Calculated properties

Crystal & Space group & System & Theory & Result \\
\hline
CdSbSnBr & Pmmn & -1.5% uniaxial strain along [010] & SevenNet-l3i5 (machine-learned potential) & strain energy E$_s$ 0.494 meV atom⁻¹; σ$_{uniaxial}$ (tensile > 0) -0.351 GPa \\
tetragonal ordered Sc$_{0.6}$Al$_{0.4}$N & I4/mmm & sheared by +2.25% between the [110] and [001] axes & GGA-PBEsol & strain energy E$_s$ 3.061 meV atom⁻¹; shear stress 4.268 GPa \\